Computed values

1. hcp technetium, ε = +2.4% along [1-100], all other strain components zero: DFT (PBEsol) (remark: doubtful) elastic strain energy 11.71 meV/atom
2. ordered AlP0.2As0.8 (R3m): GFN1-xTB (tight binding) G_VRH 29.46 GPa, VRH Young's modulus 77.18 GPa, single-crystal elastic constant C11 114.7 GPa, single-crystal elastic constant C12 48.30 GPa, single-crystal elastic constant C13 40.19 GPa, single-crystal elastic constant C33 122.5 GPa